HgGaBSe4 [I-4, tetragonal] was studied in r2SCAN meta-GGA, where its mean atomic volume equals 23.9 A^3/atom.
Within r2SCAN+rVV10, Li6MgO [R-3m, rhombohedral] is found to have a free-carrier plasma frequency along the direction where it is highest of 5.10 eV and a largest minus smallest principal plasma frequency of 4.70 eV.